DFT results

Calculations on Hf7Ba2O16 [R-3] with r²SCAN yield a mass density of 9.17 g/cm³, a decomposition energy (negative if stable) of 47 meV atom⁻¹ and a cohesion energy of 7.49 eV per atom.
Calculations on Re [Fm-3m] with r²SCAN yield a mass density of 20.96 g/cm³, a cohesion energy of 7.48 eV per atom and a density of states at the Fermi energy of 0.769 per eV per atom. Experiment gives Re (P63/mmc) a density of 21.02 g/cm³ (at STP) and a cohesive energy of 791 kJ/mol (enthalpy of atomization).
Calculations on ReSi17N24 [Pm] with r²SCAN yield a mass density of 3.73 g/cm³, a decomposition energy (negative if stable) of 80 meV atom⁻¹ and a cohesion energy of 5.94 eV per atom.
Calculations on Cu16Cd7CrO32 [I-4] with r2SCAN+U yield a mass density of 6.70 g/cm³, a decomposition energy (negative if stable) of 58 meV atom⁻¹ and a density of states at the Fermi energy of 0.11 per eV per atom.
With r²SCAN, we obtain for Al5O3N3 [Pmm2] a mass density of 3.01 g/cm³, a decomposition energy (negative if stable) of 117 meV atom⁻¹ and a cohesion energy of 5.99 eV per atom.
Calculations on wurtzite MgS with r²SCAN yield a mass density of 2.06 g/cm³ and a cohesion energy of 3.99 eV per atom. When MgS (Fm-3m) is measured, the cohesive energy is 739 kJ/mol (heats of formation). When MgS (cubic, Fm-3m) is measured, the density is 2.68 g/cm³ (298 K).
With GGA-PBEsol, we obtain for Zr3Ge2 [P4/mbm] a mass density of 7.36 g/cm³, a decomposition energy (negative if stable) of -9 meV atom⁻¹ and a density of states at the Fermi energy of 0.79 per eV per atom.
With GGA-PBEsol, we obtain for Y3ZnN [Pm-3m] a mass density of 5.49 g/cm³, a decomposition energy (negative if stable) of 53 meV atom⁻¹ and a density of states at the Fermi energy of 0.72 per eV per atom.
With r²SCAN, we obtain for Ga7AuCu8O16 [P1] a mass density of 6.03 g/cm³, a decomposition energy (negative if stable) of 185 meV atom⁻¹ and a cohesion energy of 4.35 eV per atom.
Calculations on AgCu7P16 [P1] with r²SCAN yield a mass density of 4.44 g/cm³, a decomposition energy (negative if stable) of 14 meV atom⁻¹ and a cohesion energy of 3.66 eV per atom.
With r2SCAN+rVV10, we obtain for alpha-AgSbS2 [C2/c] a mass density of 5.25 g/cm³, a decomposition energy (negative if stable) of -4 meV atom⁻¹ and a cohesion energy of 3.29 eV per atom. In the lab, it shows a density of 5.2 g/cm³ (miargyrite).
Calculations on AgPd4Mg [Cmmm] with r²SCAN yield a mass density of 10.00 g/cm³, a decomposition energy (negative if stable) of 31 meV atom⁻¹, a cohesion energy of 3.81 eV per atom and a density of states at the Fermi energy of 0.45 per eV per atom.
With r²SCAN, we obtain for Er3Fe4Ge4 [Immm] a mass density of 8.89 g/cm³, a decomposition energy (negative if stable) of 32 meV atom⁻¹ and a density of states at the Fermi energy of 0.54 per eV per atom.
Calculations on Dion–Jacobson Nb3Sr2RbO10 with r²SCAN yield a mass density of 4.93 g/cm³, a decomposition energy (negative if stable) of -5 meV atom⁻¹ and a cohesion energy of 6.31 eV per atom.
With r²SCAN, we obtain for orthorhombic HgO a mass density of 10.74 g/cm³ and a cohesion energy of 2.05 eV per atom. Experiment gives it a density of 11.14 g/cm³ (298 K) and a cohesive energy of 400 kJ/mol (heats of formation).
With r²SCAN, we obtain for Sc5PS4 [Immm] a mass density of 3.56 g/cm³, a decomposition energy (negative if stable) of 9 meV atom⁻¹, a cohesion energy of 5.59 eV per atom and a density of states at the Fermi energy of 0.47 per eV per atom.
With r2SCAN+rVV10, we obtain for Zr2N [P4_2/mnm] a mass density of 6.78 g/cm³, a decomposition energy (negative if stable) of -34 meV atom⁻¹, a cohesion energy of 7.02 eV per atom and a density of states at the Fermi energy of 0.43 per eV per atom.
With r²SCAN, we obtain for Pd2TbGe [Pnma] a mass density of 10.11 g/cm³, a decomposition energy (negative if stable) of -10 meV atom⁻¹ and a density of states at the Fermi energy of 0.33 per eV per atom.
Calculations on CuAg3S2 [I4_1/a] with r²SCAN yield a mass density of 6.49 g/cm³, a decomposition energy (negative if stable) of 13 meV atom⁻¹ and a cohesion energy of 3.21 eV per atom. In the lab, CuAg3S2 (jalpaite, I41/amd) shows a density of 6.76 g/cm³.
Calculations on Ba2V2O7 [P-1] with r²SCAN yield a mass density of 4.50 g/cm³, a decomposition energy (negative if stable) of -19 meV atom⁻¹ and a cohesion energy of 6.08 eV per atom.
Calculations on ZrV2Se4 [C2/m] with r2SCAN+rVV10 yield a mass density of 5.72 g/cm³, a decomposition energy (negative if stable) of 47 meV atom⁻¹, a cohesion energy of 5.05 eV per atom and a density of states at the Fermi energy of 0.10 per eV per atom.
Calculations on CdMgO2 [R-3m] with r²SCAN yield a mass density of 6.29 g/cm³, a decomposition energy (negative if stable) of 61 meV atom⁻¹ and a cohesion energy of 4.17 eV per atom.
With r²SCAN, we obtain for Ga2Pt3Nd [P6/mmm] a mass density of 13.39 g/cm³, a decomposition energy (negative if stable) of -3 meV atom⁻¹ and a density of states at the Fermi energy of 0.30 per eV per atom.
Calculations on TmAgTe2 [P-421m] with r2SCAN+rVV10 yield a mass density of 7.80 g/cm³ and a decomposition energy (negative if stable) of 0 meV atom⁻¹. In experiments on it, the density is 7.78 g/cm³ (tetragonal, AgGdTe2 type, X-ray).